First-principles data

Compound; Symmetry; System; Theory; Remark; Binding energy E_b (positive values indicate an attractive interaction) [eV]
Cu; No. 225; Ni-F pair (Ni on Cu's site and F on Cu's site), 108-site supercell, 2.07 Å apart, on lattice sites 2.53 Å apart, sharing 4 host neighbours; RPBE on rescaled r2SCAN geometries; the same calculation in r2SCAN missed its lab check on indium's pairs in Cu and Ag; -0.120
Ru; No. 194; Al-P pair (Al on Ru's site and P on Ru's site), 96-site supercell, 3.81 Å apart, on lattice sites 3.79 Å apart, sharing 4 host neighbours; RPBE on rescaled r2SCAN geometries; "the same calculation in r2SCAN missed its lab check on indium's pairs in Cu and Ag; the interaction reaches far, so further shells and periodic images may matter"; -0.004
Mo; No. 229; Al-Cl pair (Al on Mo's site and Cl on Mo's site), 108-site supercell, 5.13 Å apart, on lattice sites 5.23 Å apart, sharing no host neighbours; RPBE on rescaled r2SCAN geometries; "the same calculation in r2SCAN missed its lab check on indium's pairs in Cu and Ag; may not be converged with the k-mesh"; -0.017